α-Al2O3 [R-3c, No. 167], In replacing Al, with the pure elements as reservoirs by HSE06 hybrid DFT (remark: not checked against measurements) -> formation energy (EF = Eg/2) 5.17 eV, ground-state defect charge for EF − EV = Eg/2 0.00 e, E_form at the VBM (q = 0) 5.17 eV, E_form at the VBM (q = -2) 20.00 eV
hexagonal MoSi2, Cr at an interstitial site, with the pure elements as reservoirs by HSE06 hybrid DFT (remark: an unsure finite-size correction; a lower state may be missing; a hybrid suits this metal reservoir poorly; not checked against measurements) -> formation energy (EF = Eg/2) 6.65 eV, ground-state defect charge for EF − EV = Eg/2 -2 e, E_form at the VBM (q = +1) 6.68 eV, E_form at the VBM (q = 0) 6.77 eV, E_form at the VBM (q = -2) 7.19 eV
ZnInGaO4 [R3m], Si on Zn's site, with the pure elements as reservoirs by r2SCAN with HSE06 band edges (remark: not checked against measurements) -> formation energy (EF = Eg/2) -5.12 eV, ground-state defect charge for EF − EV = Eg/2 2 e
MgO, Fe at an interstitial site, with the pure elements as reservoirs by rev-vdW-DF2 with HSE06 band edges (remark: a lower state may be missing; not checked against measurements) -> formation energy (EF = Eg/2) 8.63 eV, ground-state defect charge for EF − EV = Eg/2 2 e
anatase TiO2, K at an interstitial site, with the pure elements as reservoirs by r2SCAN with HSE06 band edges (remark: a lower state may be missing; not checked against measurements) -> formation energy (EF = Eg/2) 1.25 eV, ground-state defect charge for EF − EV = Eg/2 1 e
As2Se3 [C2/m, No. 12], Na at an interstitial site, with the pure elements as reservoirs by rev-vdW-DF2 with HSE06 band edges (remark: a lower state may be missing; not checked against measurements) -> formation energy (EF = Eg/2) -1.19 eV, ground-state defect charge for EF − EV = Eg/2 1 e
zinc-blende GeSi, Re replacing Ge, with the pure elements as reservoirs by HSE06 hybrid DFT (remark: a hybrid suits this metal reservoir poorly; not checked against measurements) -> formation energy (EF = Eg/2) 2.44 eV, ground-state defect charge for EF − EV = Eg/2 -1 e, E_form at the VBM (q = 0) 2.89 eV, E_form at the VBM (q = -1) 2.99 eV
α-Si3N4 [P31c, No. 159], Au at an interstitial site, with the pure elements as reservoirs by HSE06 hybrid DFT (remark: a lower state may be missing; not checked against measurements) -> formation energy (EF = Eg/2) 4.08 eV, ground-state defect charge for EF − EV = Eg/2 1 e, E_form at the VBM (q = +1) 1.01 eV, E_form at the VBM (q = 0) 4.64 eV, E_form at the VBM (q = -1) 8.53 eV, E_form at the VBM (q = -3) 20.15 eV
InN, Mg at an interstitial site, with the pure elements as reservoirs by rev-vdW-DF2 with HSE06 band edges (remark: an unsure finite-size correction; a lower state may be missing; not checked against measurements) -> formation energy (EF = Eg/2) -1.08 eV, ground-state defect charge for EF − EV = Eg/2 2 e
InAl7N8 [Cm, No. 8], H at an interstitial site, an ordered alloy, with the pure elements as reservoirs by rev-vdW-DF2 with HSE06 band edges (remark: a lower state may be missing; not checked against measurements) -> formation energy (EF = Eg/2) 0.86 eV, ground-state defect charge for EF − EV = Eg/2 1 e
monoclinic Ga2O3, W at an interstitial site, with the pure elements as reservoirs by r2SCAN with HSE06 band edges (remark: a lower state may be missing; an unsure finite-size correction; not checked against measurements) -> formation energy (EF = Eg/2) 1.67 eV, ground-state defect charge for EF − EV = Eg/2 5 e
InP, Ca replacing In, with the pure elements as reservoirs by HSE06 hybrid DFT (remark: not checked against measurements) -> formation energy (EF = Eg/2) -0.13 eV, ground-state defect charge for EF − EV = Eg/2 -1 e, E_form at the VBM (q = 0) 0.45 eV, E_form at the VBM (q = -1) 0.58 eV
HfZrO4 [Cmmm, No. 65], Al at an interstitial site, with the pure elements as reservoirs by rev-vdW-DF2 with HSE06 band edges (remark: a lower state may be missing; not checked against measurements) -> formation energy (EF = Eg/2) -2.40 eV, ground-state defect charge for EF − EV = Eg/2 3 e
monoclinic ZrO2 [P21/c], Bi on Zr's site, with the pure elements as reservoirs by rev-vdW-DF2 with HSE06 band edges (remark: not checked against measurements) -> formation energy (EF = Eg/2) 7.68 eV, ground-state defect charge for EF − EV = Eg/2 -1 e
Si, Li at a substitutional site, with the pure elements as reservoirs by rev-vdW-DF2 with HSE06 band edges (remark: not checked against measurements) -> formation energy (EF = Eg/2) 2.78 eV, ground-state defect charge for EF − EV = Eg/2 0.00 e
zinc-blende SiC, Cu replacing Si, with the pure elements as reservoirs by r2SCAN with HSE06 band edges (remark: not checked against measurements) -> formation energy (EF = Eg/2) 5.21 eV, ground-state defect charge for EF − EV = Eg/2 0.00 e